gas-phase oxidative addition Rh(C2H4)2(acac) + N2H4 → Rh(C2H4)2(acac)(NH2)2, acac: acetylacetonate by PBE0-D3(BJ)//ωB97X-D3(BJ) (remark: the same calculation in ωB97M-V missed its lab check on activation energies; spin-contaminated) -> activation enthalpy at 298 K (from separated reactants, singlet path) 194.8 kJ/mol
gas-phase OA reaction Ir(hfac)(CO) + H₂O ⟶ IrH(hfac)(OH)(CO), hfac: hexafluoroacetylacetonate by ωB97M-V//ωB97X-D3(BJ) (remark: this method missed its lab check on activation energies) -> activation enthalpy at 298 K (from separated reactants, singlet path) -47.8 kJ/mol